crystal, symmetry, case, theory, result
Zn3BeSe4, P-43m, "(110) surface, ending in ZnBeSe2 over Se and, on the other side, ending in Se over 2 Zn", r²SCAN, mean surface energy 0.44 J/m²; mean tensile surface stress averaged over directions 0.4 N/m
Hf₃SiO₈, I4̄2m, "(0 0 1) face, terminated by 2 O, with HfSi beneath and, on the other side, terminated by 2 O, with 2 Hf beneath", r²SCAN, mean surface energy 1.43 J/m²; filled surface states above valence top 0.32 eV; empty surface states below conduction bottom 0.25 eV; mean tensile surface stress averaged over directions 3.7 N/m
La₃Mg₄Zn₄, Immm, "(0 0 1) face, terminated by 2 Mg, with Zn beneath and, on the other side, La-terminated, with LaZn₂ beneath", r²SCAN, mean surface energy 0.91 J/m²; mean tensile surface stress averaged over directions 0.6 N/m
TaW₇, Im3̄m, "(1 0 0) face, terminated by 4 W, with TaW₃ beneath and, on the other side, TaW₃-terminated, with 4 W beneath", r²SCAN, mean surface energy 4.37 J/m²; mean tensile surface stress averaged over directions 3.3 N/m
HoCu₄Ag, F4̄3m, "(1 1 1) face, terminated by 3 Cu, with Ag beneath and, on the other side, Ho-terminated, with Cu beneath", r²SCAN, mean surface energy 1.54 J/m²; mean tensile surface stress averaged over directions 1.4 N/m
chalcopyrite cadmium germanium arsenide, -, "(1 0 1) face, terminated by a half-occupied layer of As, with Cd beneath", r2SCAN+rVV10, mean surface energy 0.76 J/m²; mean tensile surface stress averaged over directions 1.9 N/m
ThPt₂Ge₂, P4/nmm, "(0 0 1) face, Th-terminated, with Pt beneath and, on the other side, Ge-terminated, with 2 Pt beneath", r²SCAN, mean surface energy 1.73 J/m²; mean tensile surface stress averaged over directions 1.0 N/m
InSbS2, R-3m, "(0001) surface, ending in Sb over S and, on the other side, ending in S over In", r2SCAN+rVV10, mean surface energy 0.62 J/m²; mean tensile surface stress averaged over directions -0.2 N/m
Ir3Se8, R-3, "(10-11) surface, ending in 2 Se over 2 Ir and, on the other side, ending in 2 Se over Ir", r²SCAN, mean surface energy 0.77 J/m²; mean tensile surface stress averaged over directions 1.2 N/m
Cu₃NbTe₃Se, R3m, "(101̄1) face, terminated by a half-occupied layer of Cu, with Te beneath and, on the other side, terminated by a half-occupied layer of Cu, with 2 Te beneath", r2SCAN+rVV10, mean surface energy 0.57 J/m²; mean tensile surface stress averaged over directions 0.0 N/m
SrPtAuSn₂, P4/nmm, "(0 0 1) face, Pt-terminated, with 2 Sn beneath and, on the other side, Sr-terminated, with Sn beneath", r²SCAN, mean surface energy 1.06 J/m²; mean tensile surface stress averaged over directions -0.5 N/m
La4Sb3, I-43d, "(110) surface, ending in Sb over La and, on the other side, ending in La over Sb", r2SCAN+rVV10, mean surface energy 1.07 J/m²; mean tensile surface stress averaged over directions 0.3 N/m